Computed values

Within DFT (r2SCAN), a Mn-on-Sn substitution (Mn_Sn) in 2H-stannic sulfide (P-3m1, trigonal) (1 in 9) (remark: doubtful: it includes the strain energy of another functional's geometry) is found to have a substitutional energy of -0.5 eV.

Sc2AlInN4 (Pm) was studied in DFT-PBEsol, where its enthalpy of formation equals -1.2 eV per atom.

Within DFT (r2SCAN), the (11-20) surface of Al5PSb4 (R3m) (6.4 Å film) is found to have a γ_surf of 0.7 J m-2.

When DyRu3B2 (P6/mmm) is measured, a = 5.485 Å (hexagonal CeCo3B2 type). Within DFT-PBEsol, DyRu3B2 (P6/mmm) is found to have an a-axis length of 5.446 Å and a lattice constant c of 2.981 Å.

A neutral Zn vacancy (V_Zn) in Hf5Zn (P4/mmm, tetragonal) (24-atom cell) was studied in r2SCAN+D3(BJ)-ATM, where its density of electronic states g(E) within roughly 0.4 eV on either side of the Fermi level equals 1.055 states/eV per atom.

Within hybrid DFT (HSE06), the (11-20) surface of KBS2 (R-3c) (7.8 Å film) is found to have a calculated lowest direct band-gap energy E_dir of 3.924 eV.

Within DFT-PBEsol, a (010) film of HfAuN (about 10 Å thick (on the ordered crystal's own axes)) is found to have a workfunction of 4.1 eV.

Within DFT-PBEsol, Cu3AgGe4P4S4 (R3m, rhombohedral) is found to have an enthalpy of formation of -0.2 eV per atom.

Within DFT (r2SCAN), La2Zn7Ga (P-4m2, tetragonal) is found to have an a-axis length of 4.343 Å and a lattice constant c of 10.28 Å.

Within DFT (r2SCAN), a neutral In vacancy (V_In) (site 1 of 4) in In2AlAsSb2 (Pm, monoclinic) (24-atom cell) is found to have a mean outward NN displacement Δr around the defect of -0.374 Å and a largest host-atom relaxation distance of 0.414 Å.

CaMnRuSi2 (I-4m2, tetragonal) was studied in DFT-PBEsol, where its cell volume per atom equals 16 A^3/atom.

Within DFT (LDA), Cd2ZnSSe2 (Cmc21, orthorhombic) is found to have a calculated lowest direct band-gap energy E_dir of 0.718 eV.

Within DFT-PBEsol, the SrPt2Si (11-20) surface (P6222, hexagonal) (10.3 Å film) is found to have a density of electronic states g(E) within roughly 0.2 eV on either side of the Fermi level of 0.323 states/eV per atom.

Within DFT (r2SCAN), a Sn-on-Ga substitution (Sn_Ga) in Sc4Rh2PtGa (R-3m, rhombohedral) (1 in 4) is found to have a density of electronic states g(E) within roughly 0.4 eV on either side of the Fermi level of 0.511 states/eV per atom.

The (100) surface of AuAsTe (C2/m) (5.9 Å film) was studied in hybrid DFT (HSE06) (remark: doubtful), where its density of electronic states g(E) within roughly 0.2 eV on either side of the Fermi level equals 0.322 states/eV per atom.

Within SOGGA11, a Ta-on-Zr substitution (Ta_Zr) (next to 6 Cu and 6 P) in Zr3Fe2Cu2P4 (P-3m1, trigonal) (1 in 9) is found to have a substitutional energy of 2.3 eV.